Zr3SiO in Cmcm, (100) surface, 3.5 Å film | DFT-HSE06 | N(E) within ~0.2 eV of EF 0.342 states/eV per atom